First-principles data

With DFT-PBEsol, we obtain for trigonal RaCd2P2 [No. 164] an average volume per atom of 26 A^3/atom.
With SOGGA11, we obtain for Sc6GeSe2S3 [C2/m] a near-Fermi-level density of states (DOS, window half-width ≈ 0.4 eV) of 0.458 states/eV per atom.
Calculations on monoclinic Cu2HgSiSeTe3 [No. 8] with DFT-PBEsol (remark: without LO-TO splitting) yield a highest phonon wavenumber at q = 0 (without LO–TO splitting) of 365 cm⁻¹.
Calculations on tetragonal Li4Rh2AlGa [No. 115] with DFT-r2SCAN yield a calculated energy band gap of 0.0 eV.
With mTASK, we obtain for the (100) surface of BeAs2 [P21/c] (8.4 Å film) an ionization potential (IP) of 5.0 eV.
Calculations on the tetragonal Ti3Au4Al (100) surface [No. 139] (d_slab = 4.4 Å) with HISS (remark: doubtful) yield a work function φ of 4.2 eV.
With DFT-PBEsol, we obtain for the tetragonal Ti3MoRh2 (110) surface [No. 123] (d_slab = 4.4 Å) (remark: doubtful) a near-Fermi-level density of states (DOS, window half-width ≈ 0.2 eV) of 1.213 states/eV per atom.
With DFT (LDA), we obtain for the tetragonal Ga2SiSe (110) surface [No. 122] (d_slab = 4.0 Å) (remark: doubtful: it includes the strain energy of another functional's geometry) a specific surface energy of 0.6 J/m2.
Calculations on neutral V_H (site 1 of 2) in trigonal Y2H2BrI3 [No. 156] (32-atom supercell, referenced to the pure elements) with HSE06+D3(BJ) (remark: doubtful: it includes the strain energy of another functional's geometry) yield a formation energy E_f of 1.2 eV.
With DFT-r2SCAN, we obtain for monoclinic Ca2ZrSnP4 [No. 10] an E_f of -1.0 eV per atom.
Calculations on a neutral Ge vacancy in CaPdRhGe2 [I-4m2] (25-atom cell, from the pure elements) with DFT-r2SCAN yield a formation energy E_f of 2.1 eV.
With DFT-HSE06, we obtain for the tetragonal Si4CGe3 (100) surface [No. 121] (d_slab = 7.9 Å) (remark: doubtful: it includes the strain energy of another functional's geometry) a specific surface energy of 1.5 J/m2.
With PET-OMat-S (machine-learned potential), we obtain for the tetragonal Sc3Zr (110) surface [No. 123] (d_slab = 9.0 Å) a specific surface energy of 1.0 J/m2.
With TPSSh, we obtain for Si_As (site 3 of 4) in trigonal In2AlPAs2 [No. 156] (substituted fraction x = 1/16) (remark: doubtful) a calculated maximum gap around the Fermi energy of 0.626 eV.
Calculations on the monoclinic Ag5Cu2 (100) surface [No. 12] (d_slab = 9.5 Å) with PET-OMAD-S (machine-learned potential) yield a specific surface energy of 1.3 J/m2.
With DFT-r2SCAN, we obtain for Al substituting for In (site 2 of 3) in In3Ga3B2As8 [Pm] (1 in 6) a cell parameter a of 6.916 angstrom, a b lattice parameter of 3.934 angstrom, a unit cell dimension c of 13.07 angstrom, an average bond length at the dopant site (4 nearest neighbors) of 2.456 angstrom and a volume change per atom of -1.501 %.
With HISS, we obtain for the monoclinic CdZn4Se2Te3 (010) surface [No. 8] (d_slab = 4.2 Å) an ionization potential (IP) of 6.4 eV.
With DD-PBE0, we obtain for CdSn2S3 [Imm2] a calculated maximum gap around the Fermi energy of 0.773 eV and a calculated gap between the highest occupied and lowest unoccupied levels of 0.773 eV.
Calculations on the trigonal CsGeSbBr6 (11-20) surface [No. 149] (d_slab = 10.8 Å) with HSEsol yield a conduction band minimum below the vacuum level of 3.6 eV.
With r²SCAN+rVV10, we obtain for Mg_Al in monoclinic AlNbO4 [No. 13] (substituted fraction x = 1/8) a total spin moment per cell of 0.970 Bohr magnetons and a largest single-site spin moment (m_max) of 0.060 Bohr magnetons.
Calculations on Sr substituting for Ba (next to 6 Ba, 3 Pt and 4 Si) in Ba2PtSi [Amm2] (1 in 16) with SevenNet-l3i5 (machine-learned potential) (remark: doubtful: it relaxed to a cell whose proportions differ from the given one's by over 8%) yield a substitution energy E_sub of 0.0 eV.
With MACE-MPA-0 (machine-learned potential), we obtain for trigonal Co2AgCu2 [No. 156] a G_Hill of 45.03 GPa, a VRH Young's modulus of 121.3 GPa, a C11 of 227.6 GPa, a C12 of 122.6 GPa, a C13 of 71.43 GPa and a C33 of 212.2 GPa.
Calculations on W_Ir in L12 TiIr3 [No. 221] (substituted fraction x = 1/24) with DFT-r2SCAN yield a near-Fermi-level density of states (DOS, window half-width ≈ 0.4 eV) of 0.672 states/eV per atom.
Calculations on monoclinic Ba4Sn2Bi5 [No. 10] with PET-OMat-S (machine-learned potential) yield a G_Hill of 11.73 GPa, a VRH Young's modulus of 31.04 GPa, a Poisson's ratio ν_H in the Hill approximation of 0.323, a speed of sound (longitudinal, polycrystalline) of 2.518 km/s, a polycrystalline shear wave velocity of 1.287 km/s and an elastic Debye temperature θ_D of 126.5 K.